Calculated properties

r2SCAN gives Cu substituting for Co at the B20 CoSi(001)/O-terminated α-quartz SiO₂(0001) coincidence interface (substitutional at the most loosely packed Co site, 1.54 nm² per solute, 8:7 supercell matching, rotation 0°, in-plane strain in SiO₂ of 2.9% and 1.8%) (remark: not checked against measurements; an idealized interface, with no sites tried inside the SiO2; the partner has distorted; r2SCAN probably overstates its magnetism; the host has moments that may be an artifact; the interface was relaxed in a higher electronic state) a ΔE_seg from a substitutional site in bulk CoSi (negative = attractive) of -1.17 eV.